Within DFT (r2SCAN), BaAgSeF (space group P4/nmm) is found to have an elastic constant C13 of 42.12 GPa, an elastic constant C33 of 62.58 GPa, an elastic constant C44 of 30.04 GPa, a Poisson's ratio (Hill average) of 0.302, a longitudinal speed of sound in a polycrystal of 3.682 km/s and a transverse speed of sound in a polycrystal of 1.962 km/s.
tetragonal ordered Mg₀.₆Hg₀.₄Se (space group I4̄m2, No. 119) was studied in DFT (PBEsol), where its elastic constant C13 equals 43.49 GPa, its elastic constant C33 equals 56.20 GPa, its elastic constant C44 equals 21.90 GPa, its Poisson's ratio (Hill average) equals 0.364, its longitudinal speed of sound in a polycrystal equals 3.597 km/s and its transverse speed of sound in a polycrystal equals 1.662 km/s.